HSE12s predicts that a (100)-oriented slab of TiAu (ca. 14 Å thick, outermost gold exchanged for silver) has a calculated band gap of 0.00 eV.
r²SCAN predicts that Au8Cu7Mo [Cmmm] (far pair) has a density of states within about 0.4 eV of the Fermi level of 0.407 states/eV per atom.
r²SCAN gives Fe2Pt5Ni3 [P4/mmm] a lattice constant a of 2.714 Å, a lattice constant c of 18.24 Å, a density of 15.61 g/cm³, a mean distance to the nearest neighbour of 2.638 Å and a shortest distance between two atoms of 2.613 Å.
r²SCAN predicts that Hf2TiIr2PdZnIn2 [Amm2] has a volume of 17.5 Å³ per atom.